Computed values

According to DFT-HSE06, rubidium hexachloroplatinate(IV) (Rb2PtCl6) in Fm-3m, #225 has a calculated minimum direct band gap of 3.16 eV, a calculated SOC-corrected band gap of 3.03 eV and a calculated spin-orbit-corrected direct band-gap energy of 3.03 eV.

At the DFT-HSE06 level, BaVO3 in Pm-3m shows a calculated minimum direct band gap of 1.81 eV.

According to DFT-HSE06, SrLaGaS4 in P2_1/m, #11 has a calculated minimum direct band gap of 2.71 eV and a calculated SOC-corrected band gap of 2.41 eV.

At the DFT-HSE06 level, TlGaO2 in Ima2, #46 shows a calculated minimum direct band gap of 3.39 eV, a calculated SOC-corrected band gap of 3.06 eV and a calculated spin-orbit-corrected direct band-gap energy of 3.19 eV.